Simulation summary

compound	case	functional	remark	mean length of the stretching bonds [Å]
amorphous SiO2 with 4.1 OH per nm²	band of the antisymmetric C-H stretch of CH3 bonded to C (4 modes per cell) at the reacting site after the step O-H* + O-Hf(NEtMe)3* → (O)2Hf(NEtMe)2* + HNEtMe (earlier: Hf(NEtMe)4 binds at O-H and loses NEtMe as HNEtMe), 1.5 nm² cell	rev-vdW-DF2	one small patch, and a learned potential made the glass; the product may have lower forms	1.102
Si(110), with one H on each top Si atom	band of the antisymmetric Mo-O stretch of O bonded to Mo (one mode per cell) at the reacting site after the step Si-H* + MoO2Cl2 → Si-MoO2Cl* + HCl, 1.3 nm² cell	PBEsol	the product may have lower forms	1.691